We ran GGA-PBEsol on an isolated Ge solute atom in trigonal Hf<sub>6</sub>CN<sub>2</sub> (P-31m, #162) and found that its Ge solution energy E<sub>sol</sub> is 0.70 eV, its solution energy of Ge at the solubility limit is 2.68 eV and its ΔV<sub>rel</sub>(Ge) is 12.4 Å3.
When a dilute Ge solute in FeCo3 (Pm-3m) is calculated with r²SCAN, the Ge solution energy E<sub>sol</sub> is -0.11 eV, the solution energy of Ge at the solubility limit is 0.27 eV and the ΔV<sub>rel</sub>(Ge) is 1.3 Å3.
When an isolated Ge solute atom in hexagonal MgZr<sub>6</sub>Sn (P-6m2, #187) is calculated with r²SCAN, the Ge solution energy E<sub>sol</sub> is -1.50 eV, the solution energy of Ge at the solubility limit is 1.11 eV and the ΔV<sub>rel</sub>(Ge) is -8.4 Å3.
When an isolated Ge solute atom in rhombohedral TiNbC<sub>2</sub> (R-3m, #166) is calculated with r²SCAN, the Ge solution energy E<sub>sol</sub> is 3.40 eV, the solution energy of Ge at the solubility limit is 3.40 eV and the ΔV<sub>rel</sub>(Ge) is 12.2 Å3.